formula  space group  case  method  remark  result
K2CuNiF6  I4/mmm, No. 139  Sr-for-K substitution (SrK), substituted fraction x = 1/6  vdW-DF  doubtful: it includes the strain energy of another functional's geometry  substitution energy E_sub -3.50 eV
β-MnO2  P42/mnm  neutral O interstitial, 24-atom cell  PBEsol  -  maximum atomic displacement in the host lattice 0.347 angstrom
SrHfZr2N4  R3m, No. 160  Pb-for-Zr substitution (PbZr) (site 2 of 2), substituted fraction x = 1/8  HSE06  doubtful  N(E) within ~0.4 eV of EF 0.189 states/eV per atom
TiIrP  P-62m, No. 189  -  PET-OMat-S (machine-learned potential)  -  elastic stiffness constant C44 57.53 GPa; Poisson's ratio (Hill) 0.330; polycrystalline longitudinal elastic wave velocity vl 5.535 km s⁻¹; shear sound speed (polycrystalline) 2.787 km s⁻¹; Debye temperature (elastic) 384.7 K
HfPdCuIn  F-43m, No. 216  Mn-for-Pd substitution (MnPd), substituted fraction x = 1/8  r2SCAN  -  substitution energy E_sub 1.76 eV
Hf2RuRh(110) surface  P4/mmm, No. 123  film 9.1 angstroms in thickness  BLYP  -  surface energy σ 1.42 J/m2
Au3In2Sn  P21/m  -  rev-vdW-DF2  doubtful: it includes the strain energy of another functional's geometry  E_f -0.10 eV atom⁻¹
Si2C  P2/m, No. 10  neutral missing C atom (VC) (next to 1 C), 24 atoms/cell  HSE06  -  N(E) within ~0.4 eV of EF 0.136 states/eV per atom
CoSn2  I4/mcm, No. 140  Ni-for-Sn substitution (NiSn), Ni doping level: 6.25%  r²SCAN+SOC  -  N(E) within ~0.4 eV of EF 0.640 states/eV per atom
HfSiO4  I4_1/amd, No. 141  Rh-for-Hf substitution (RhHf), substituted fraction x = 1/8  HSE06  doubtful: the result may have an error that comes from the set-up or the analysis  ⟨d⟩ from the doped site to its 8 NNs 2.215 angstrom
Ga2SiSe  I-42d  -  PBEsol  -  Debye temperature (elastic) 323.6 K
hexagonal La2O3(10-11) surface  -  film 5.9 angstroms in thickness  HSE06  -  mean nearest-neighbor separation 2.271 angstrom; distance between the top and bottom atomic planes of the slab 4.554 angstrom; minimum distance between any two atoms 2.211 angstrom
CuSiAsS(11-20) surface  R3m, No. 160  film 7.5 angstroms in thickness  r2SCAN  -  mean nearest-neighbor separation 2.212 angstrom; distance between the top and bottom atomic planes of the slab 6.323 angstrom; minimum distance between any two atoms 2.075 angstrom
Sc6ZrS8  Fm-3m, No. 225  neutral N interstitial (N_i), relative to the pure elements, supercell of 30 atoms  r²SCAN+SOC  doubtful: it includes the strain energy of another functional's geometry  E_f 1.41 eV
RbK2OsO4  I-4m2  (100) surface, 15.8 Å film  PBEsol  -  surface energy σ 0.48 J/m2
Sb6S2Se2Te5  C2/m, No. 12  As-for-Se substitution (AsSe), As doping level: 25%  r²SCAN+D3(BJ)  -  unit-cell parameter b 4.186 angstrom; unit cell dimension c 10.39 angstrom; ⟨d⟩ from the doped site to its 6 NNs 2.954 angstrom; change in average atomic volume -0.216 %
TaMoSi2C4  P3m1, No. 156  -  r2SCAN  -  a-axis length 3.148 angstrom; unit cell dimension c 11.03 angstrom
KCuTe(11-20) surface  P6_3/mmc, No. 194  film 6.6 angstroms in thickness  HSE12s  -  calculated minimum direct energy gap 2.617 eV
GaAl3AsPSb2  Cm  -  HSE06  -  volume 25.3 Å³/atom
BaAuIn3  I4mm, No. 107  neutral missing In atom (VIn) (4-fold site), 25 atoms/cell  r2SCAN  -  N(E) within ~0.4 eV of EF 0.425 states/eV per atom
Cs2CuAuI6(100) surface  I4/mmm, No. 139  film 12.1 angstroms in thickness  HSE06  -  mean nearest-neighbor separation 2.875 angstrom; distance between the top and bottom atomic planes of the slab 12.11 angstrom; minimum distance between any two atoms 2.438 angstrom
Cu2ZnSnS4  I-4, No. 82  -  TASK  -  calculated largest spacing between adjacent energy levels near the Fermi level 0.878 eV; calculated E_LUMO − E_HOMO 0.878 eV
IrPd2Sn4  -  (10-11)-oriented film, about 11 Å thick, orientation given in the ordered crystal's axes, with lead in place of the outermost tin  LDA  -  N(E) within ~0.2 eV of EF 0.486 states/eV per atom
NiNbO4  I4_1md, No. 109  -  HSE06  doubtful: it includes the strain energy of another functional's geometry  E_f -1.97 eV atom⁻¹